{"formula": "Hf₂FeIr₂CoGa₂", "sg": "P4̄m2", "xc": "r2SCAN", "remark": "doubtful", "volume [A^3/atom]": 14.8}
{"formula": "strontium hafnium sulfide", "sg": "R3̄", "xc": "vdW-DF2", "conduction-band effective mass [m₀]": 0.93}
{"formula": "MgYPd", "sg": "P6₃/mmc", "xc": "r2SCAN", "N(E) within ~0.2 eV of EF [states/eV per atom]": 0.669, "ΔE relative to P6̄2m [meV atom⁻¹]": 85.39}
{"formula": "chromium tritelluride", "sg": "P2₁/m", "xc": "rev-vdW-DF2", "E_form [eV per atom]": -0.02}